cubic Pb₂SbTaO₆ [Fm3̄m]
functional: PBE
mass per unit volume: 8.807 g/cm³
average nearest-neighbor distance: 2.223 Å
lattice parameter along the a axis: 8.496 Å
mean Sb-site bond distance (CN = 6): 2.254 Å

Al3NAs2 [I-4m2]
functional: PBEsol
mass per unit volume: 3.827 g/cm³
average nearest-neighbor distance: 2.213 Å
lattice parameter along the a axis: 3.741 Å
cell parameter along the c axis: 15.18 Å
mean N-site bond distance (CN = 4): 2.032 Å

orthorhombic MgGe₃O₄ [Amm2]
functional: rev-vdW-DF2
mass per unit volume: 4.338 g/cm³
average nearest-neighbor distance: 1.991 Å
lattice parameter along the a axis: 3.988 Å
b lattice parameter: 6.735 Å
cell parameter along the c axis: 8.728 Å
mean Ge-site bond distance (CN = 4): 2.081 Å

tetragonal AlCo₃Pd₃Fe [P4̄m2]
functional: PBEsol
mass per unit volume: 9.525 g/cm³
average nearest-neighbor distance: 2.575 Å
lattice parameter along the a axis: 3.737 Å
cell parameter along the c axis: 7.227 Å
mean Co-site bond distance (CN = 12): 2.605 Å

TaW3Si8 [Immm]
functional: r2SCAN
mass per unit volume: 9.684 g/cm³
average nearest-neighbor distance: 2.621 Å
lattice parameter along the a axis: 4.560 Å
b lattice parameter: 7.887 Å
cell parameter along the c axis: 9.127 Å
mean Ta-site bond distance (CN = 10): 2.636 Å

MgY2GeO6 [P4/mmm]
functional: PBEsol
mass per unit volume: 5.747 g/cm³
average nearest-neighbor distance: 1.988 Å
lattice parameter along the a axis: 3.772 Å
cell parameter along the c axis: 7.531 Å
mean Y-site bond distance (CN = 12): 2.673 Å

rhombohedral NiRuSi₄ [R3̄m]
functional: PBEsol
mass per unit volume: 5.415 g/cm³
average nearest-neighbor distance: 2.352 Å
lattice parameter along the a axis: 3.862 Å
cell parameter along the c axis: 19.38 Å
mean Ni-site bond distance (CN = 8): 2.355 Å

tetragonal ordered MgZr₀.₅Ti₀.₅O₃ [I4/m]
functional: PBE
mass per unit volume: 4.047 g/cm³
average nearest-neighbor distance: 2.025 Å
lattice parameter along the a axis: 5.474 Å
cell parameter along the c axis: 7.770 Å
mean Mg-site bond distance (CN = 12): 2.769 Å

trigonal Mg₂Co [P3̄m1]
functional: PBE
mass per unit volume: 3.476 g/cm³
average nearest-neighbor distance: 2.657 Å
lattice parameter along the a axis: 2.946 Å
cell parameter along the c axis: 6.837 Å
mean Mg-site bond distance (CN = 3): 2.657 Å

trigonal AlScAs₂ [P3m1]
functional: PBE
mass per unit volume: 3.508 g/cm³
average nearest-neighbor distance: 2.525 Å
lattice parameter along the a axis: 4.176 Å
cell parameter along the c axis: 6.951 Å
mean Sc-site bond distance (CN = 4): 2.626 Å

In2AlBN4 [Cm]
functional: PBEsol
mass per unit volume: 5.873 g/cm³
average nearest-neighbor distance: 1.791 Å
lattice parameter along the a axis: 11.40 Å
b lattice parameter: 3.173 Å
cell parameter along the c axis: 5.611 Å
angle between the a and c axes of the conventional cell: 115.6 deg

PbO-type FeTe
functional: rev-vdW-DF2
mass per unit volume: 7.200 g/cm³
average nearest-neighbor distance: 2.566 Å
lattice parameter along the a axis: 3.616 Å
cell parameter along the c axis: 6.472 Å
d_min(Fe–any atom): 2.557 Å
experiment: density 6.8 g/cm³, a = 3.822, c = 6.281 Å (tetragonal, polycrystal, 300 K, XRD Rietveld refinement)